| formula | symmetry | system | method | remark | theoretical largest gap near EF [eV] | theoretical energy gap between occupied and unoccupied states [eV] |
|---|---|---|---|---|---|---|
| MnAt2 | C2/m | neutral Li interstitial, 36-atom cell | PBEsol | - | 1.241 | 0.000 |
| In4GaAlAs6 | C222, no. 21 | Cd dopant on an In site (CdIn) (site 1 of 2), 1 in 8 | HSE06 | - | 0.679 | 0.000 |
| SrCaSi | P31m | neutral Sr-on-Ca antisite, 27-atom cell | B1WC | doubtful | 0.300 | 0.300 |
| In6TeS3Se2 | P3m1 | O substituting for S (site 2 of 3), 1 in 9 | GW (G0W0 from r2SCAN) | doubtful | 0.767 | 0.767 |